DFT results

Crystal  Space group  Method  Volume [Å3/atom]
ZnCdSn2P2As2  C2  HSE06  25.5